Computed values

O vacancy with 2 La in place of 2 Hf beside it near the interface of amorphous HfO2 on monolayer WSe2, 2.0 Å from interface 1 on the amorphous HfO2 side by r2SCAN+rVV10 (remark: one site in one model; the defect moves or rebonds away from this site; includes a wider rearrangement of the stack; a lower structure may be missing; not checked against measurements) -> passivation reaction energy (negative if exothermic) exchanging atoms with double hcp La and hcp Hf (Fermi level at mid-gap of monolayer WSe2) 0.21 eV
baddeleyite-type hafnium dioxide, Te_{O}, defect charge -1, S = 1/2, O position (3 × Hf, d_avg = 2.08 Å), ~C1 point symmetry by HSE06 hybrid DFT -> net spin on all the Hf atoms 0.68 electrons, net spin on all the O atoms 0.31 electrons, net spin on all the Te atoms 0.01 electrons